[DFT-r2SCAN] YCr2CoC (P4/mmm) (remark: doubtful: the cell isn't fully relaxed): net spin moment = 1.25 μB per atom
[DFT-PBEsol] tetragonal Ir2FeW(100) slab (I4/mmm), 5.7 Å thick layer: net spin moment = 0.59 μB per atom
[HSEsol] orthorhombic Co2Fe3Mn(100) slab (Cmmm), 7.9 Å thick layer: net spin moment = 2.82 μB per atom
[DFT-PBEsol] L10 NiCo(110) slab, 5.1 Å thick layer: net spin moment = 1.26 μB per atom